Calculated properties

With r2SCAN+rVV10, we obtain for Pnma SrNbO3(010) on P63/mmc MoSe2(0001) (remark: this method failed a lab check: work of separation) an ideal work of separation of 1.04 J m⁻².
With HSE, we obtain for beryllium replacing gallium at the HfN(111)-on-GaN(0001) interface (2D concentration of 2.85×10¹⁴ atoms per cm²) (remark: another sort of site lies lower; the reference site may not be converged; a lone dopant may differ; an idealized interface; the same calculation in r2SCAN failed its lab check on Si and Ge) an energy of segregation to the interface from within GaN of -1.53 eV.
With r2SCAN+rVV10, we obtain for Bi(0001)/MnP-type PtSi(111) an ideal work of separation of 1.01 J m⁻², an equilibrium contact angle of 0 degrees and an interfacial spacing d of 1.92 Å.
With r2SCAN+rVV10 with HSE06 band edges, we obtain for R-3m PtCoO2(01-12) on F-43m BP(111)B (remark: this method failed a lab check: a barrier's change between two metals on one substrate) an n-type barrier height of 1.33 eV and a p-type barrier height of 0.62 eV.
With r2SCAN+rVV10 with HSE06 band edges, we obtain for a tetragonal Ag4SiO4(111)/cubic Bi12GeO20(110) stack a VBO (Ag4SiO4 relative to Bi12GeO20) of 0.80 eV.
With HSE06+SOC, we obtain for the AlSb/AlGaSb (Al content 75%) interface on a (001) AlSb substrate a CBO (Al0.75Ga0.25Sb relative to AlSb) of -0.016 eV, a VBO (AlSb relative to Al0.75Ga0.25Sb) of -0.129 eV, a calculated E_g(AlSb) of 1.543 eV and a calculated E_g(Al0.75Ga0.25Sb) of 1.397 eV.
Calculations on 3C-SiC(110) with an IrGe overlayer with r²SCAN yield an interfacial energy per unit area (γ_int) of 1.83 J m⁻².
With r2SCAN+rVV10, we obtain for TiN(001)/B-terminated aluminium diboride-type AlB2(0001) (remark: this method failed its lab check) an ideal work of separation of 2.41 J m⁻² and a min(W_sep, 2γ_metal) of 2.41 J m⁻².
Calculations on Si(110) with a Cr3Si overlayer, with segregated N with r2SCAN with HSE06 band edges (remark: this method failed its lab check) yield an n-type barrier height of 0.52 eV and a p-type barrier height of 0.60 eV.
Calculations on the hexagonal NbAu2(11-20)/cubic FeCo(110) interface with r2SCAN+rVV10 yield an ideal work of separation of 4.26 J m⁻², a shortest nearest-neighbor distance across the interface of 2.64 Å and a Φ(NbAu2) − Φ(FeCo) of 0.08 eV.
With dielectric-dependent PBE0, we obtain for 4H-SiC covered by a-Sr0.6Ta0.4O1.6 (remark: a learned potential made the glass) a calculated electronic band gap of the insulating layer of 6.160 eV.
Calculations on the orthorhombic Cr3C2(001)/hexagonal Be(0001) interface with r2SCAN+rVV10 yield an ideal work of separation of 4.19 J m⁻², a shortest nearest-neighbor distance across the interface of 1.97 Å and a Φ(Cr3C2) − Φ(Be) of -0.68 eV.